A Ge-on-Y substitution next to interstitial O in bixbyite yttria (charge +2, spin 1/2, on the Y site with 6 O at a mean 2.28 Å, about C1 symmetry, nucleus: O with 3 Y at 2.26 to 2.35 Å and 1 O at 2.58 Å, with the most spin) was studied in PBEsol on HSE06 geometries, where its isotropic hyperfine interaction with the oxygen-17 nucleus equals -21.5 MHz, its anisotropic ¹⁷O hyperfine coupling constant b (A∥ = a + 2b) equals -86.2 MHz, its oxygen-17 quadrupole coupling constant (QCC) equals -9.66 MHz and its spin-up minus spin-down electron count in the atom's Voronoi cell equals 0.591 electrons.

Within transition-state theory on RPBE//r2SCAN+rVV10, the reaction O-Zr(C5H5)(NMe2)2* → O-ZrH(C5H5)(NMe2)* + MeN=CH2 (β-hydride elimination; following O-H* + ZrCp(NMe2)3 → O-Zr(C5H5)(NMe2)2* + HNMe2; the grafted Zr is bonded to two O of the surface) on hydroxylated m-ZrO2(-111), OH_br density = 4.5 nm⁻² (br = bridging) (1.33 nm² cell) (remark: not checked against measurements; a lower path may exist; the saddle may be that of another motion) is found to have a log10 of the rate constant in s⁻¹ at 100 °C of -10.3, a log10 of the rate constant in s⁻¹ at 200 °C of -5.3, a log10 of the rate constant in s⁻¹ at 300 °C of -1.9 and a log10 of the rate constant in s⁻¹ at 400 °C of 0.4.

H_1 on clean InAs(110) was studied in transition-state theory on HSE06//r2SCAN+rVV10 with r2SCAN+rVV10's prefactor (remark: the same calculation in r2SCAN+rVV10 missed its lab check on barriers; the program warned about an electronic state), where its single-path hopping rate in the second most favorable direction at 25 °C equals 7.6e-08 s⁻¹, its single-path hopping rate in the second most favorable direction at 100 °C equals 0.00094 s⁻¹, its single-path hopping rate in the second most favorable direction at 250 °C equals 46 s⁻¹ and its single-path hopping rate in the second most favorable direction at 400 °C equals 19000 s⁻¹.

Within PBEsol on HSE06 geometries, a Mg-on-Ti substitution next to a missing O atom in rutile titania (P4_2/mnm) (charge +1, spin 1/2, about C1 symmetry, nucleus: O with 2 Ti at 1.99 to 2.24 Å and 1 Mg at 2.00 Å, with the most spin) (remark: this charge is never the stable one) is found to have an isotropic hyperfine interaction with the oxygen-17 nucleus of -21.2 MHz, an anisotropic ¹⁷O hyperfine coupling constant b (A∥ = a + 2b) of -80.4 MHz, an oxygen-17 quadrupole coupling constant (QCC) of -6.98 MHz and a spin-up minus spin-down electron count in the atom's Voronoi cell of 0.551 electrons.

Within RPBE, Ag at the Σ3 (110) twist grain boundary in bcc Mo (1.19 solute atoms per nm²) (remark: the same calculation in r2SCAN missed its lab check) is found to have a segregation energy at the most stable site, relative to the most stable site in bulk Mo (negative = bound) of -0.29 eV.

An interstitial I atom in AlTiN2 (I4_1/amd) (I takes a site of N and pushes that atom out, under 1 bar of I2, if no compound forms) was studied in PBEsol on rescaled r2SCAN geometries (remark: not checked against measurements; the small cell strains the interstitial, raising its energy), where its log10 of the iodine solubility (atoms per host atom) at 100 °C equals -187.8, its log10 of the iodine solubility (atoms per host atom) at 400 °C equals -106.4 and its log10 of the iodine solubility (atoms per host atom) at 800 °C equals -68.5.

Within HSE06 hybrid DFT, an unbroken Si–O bond near the interface of HfO2/SiO2 on (110) silicon (1.0 Å into the amorphous SiO2 from interface 1, the upper (110) face of Si against SiO2, total charge 0, reaction: among the atoms of Si-O + H2O, a step that breaks O-H and forms O-H, O-Hf and Si-O) (remark: one path at one site in one model; an end point may not be fully relaxed; may include a change elsewhere in the stack; not checked against measurements) is found to have a ΔE_IS vs. neutral site + H2O(g) of 0.40 eV and a FS energy referenced to the separated reactants, neutral site and gas-phase H2O of 0.72 eV.

Within r2SCAN meta-GGA, O vacancy in amorphous In–Al–Zn–O with a cation ratio In:Al:Zn of 3:1:2 (mean over sites, Fermi level at the conduction band minimum, against ½O2) (remark: a learned potential made the glass; not checked against measurements) is found to have a charged-state formation energy (q = +2) of 2.86 eV.

V_O+H near the interface of Al2O3 and As-terminated In0.5Ga0.5As(001) (1.0 Å into the amorphous Al2O3 from interface 1, the upper As-terminated (001) face of In0.5Ga0.5As against Al2O3) was studied in HSE06 hybrid DFT (remark: one site in one model), where its total spin magnetic moment (q = 0) equals 1 Bohr magnetons, its d(H–Al), shortest bond of the H atom, q = 0 equals 1.604 Å, its partial charge of the hydrogen atom from intrinsic atomic orbitals, charge state 0 equals -0.23 e and its largest Hirshfeld-projected spin on any one atom, an Al atom, charge state 0 equals 0.33 Bohr magnetons.

a cluster of 4 In atoms on α-cristobalite SiO2(101) terminated by 2.4 OSi(CH3)3 and 2.4 OH groups per square nanometer (unreacted with the surface) was studied in HSE06+D3(BJ)//r2SCAN+rVV10 (remark: the same calculation in r2SCAN+rVV10 missed its lab check; may include a change of the surface itself; an atom lies within the surface; the flat form isn't level), where its energy of the non-flat (heaped or upright) geometry referenced to the flat-lying geometry equals -0.31 eV.

Within LAK on r2SCAN geometries, an O atom (bonded to 1 In, 1 Ga and 1 Zn; 2.98 Å from the defect) at interstitial H (charge -1; as a hydroxyl; nearest metals In at 2.6 Å, In at 2.7 Å, Ga at 2.7 Å, In at 2.8 Å and In at 3.0 Å) in amorphous 2:1:2 indium-gallium-zinc oxide (remark: such values missed their lab check; a learned potential made the glass; it may ionize in a larger cell; metals trap two of the electrons, and in HSE06 such forms are almost never as stable as charge +1; includes a lasting rearrangement of the glass; the sign means little, as η is near 1) is found to have a NQCC C_Q for ¹⁷O of 2.83 MHz.

a bilayer of PtSSe (S-Pt-Se from the bottom) on PtS2 in AbC BcA stacking (sites lettered from the bottom, anions in capitals, strained to a common lattice) was studied in r2SCAN+rVV10 (remark: not checked against measurements), where its ΔE relative to AbC AbC stacking equals 30.76 meV per unit cell, its spacing of the atomic planes bounding the van der Waals gap equals 3.038 Å, its potential step ΔV (upper minus lower vacuum) equals 714.2 mV, its rigid-layer shear mode frequency equals 14.1 cm-1, its rigid-layer compressional mode frequency equals 29.3 cm-1 and its interlayer charge transfer (electrons moved from the lower to the upper layer) equals 0.54 ×10¹² cm⁻².